We ran DFT-PBE on PrAlSn (I41md, no. 109) (+1.5% equibiaxial strain in (001)) and found that its average volume per atom is 27 Å³ per atom. We ran Stillinger-Weber (force field) on 24R-zinc sulfide (R3m, no. 160) (+3% equibiaxial strain in (11-20)) and found that its strain-induced change in total energy is 10.53 meV atom⁻¹ and its average in-plane stress (tensile positive) is 2.883 GPa. When Cu2MgWO6 (R3, no. 146) is calculated with DFT-PBEsol, the average volume per atom is 10 Å³ per atom. When a two-dimensional crystal of ReSeTe (same cell size and shape as WSeTe) is calculated with DFT-PBEsol, the lowest Γ-point phonon frequency excluding acoustic modes (imaginary reported as negative) is 98.50 cm⁻¹. We ran MACE-MPA-0 (machine-learned potential) on Cd2Zn2S3Se (P3m1) and found that its Voigt–Reuss–Hill shear modulus is 19.92 GPa, its modulus of elasticity (Hill average) is 53.30 GPa, its elastic stiffness coefficient c11 is 80.95 GPa, its elastic stiffness coefficient c12 is 43.68 GPa, its elastic stiffness coefficient c13 is 34.62 GPa and its elastic stiffness coefficient c33 is 107.3 GPa. We ran rSCAN on hafnium germanate (HfGeO4) (C2/m, no. 12) (remark: doubtful: it includes the strain energy of another functional's geometry) and found that its ΔHf is -2.8 eV/atom. When ordered Sn0.5Ge0.5S (Pmn21, no. 31) (at 4 GPa) is calculated with rVV10, the lowest Γ-point phonon frequency excluding acoustic modes (imaginary reported as negative) is 47.98 cm⁻¹. We ran MACE-MPA-0 (machine-learned potential) on ordered Sn0.2Si0.8C (I-4m2, no. 119) (remark: without LO-TO splitting) and found that its ω_max(Γ) is 815 cm⁻¹.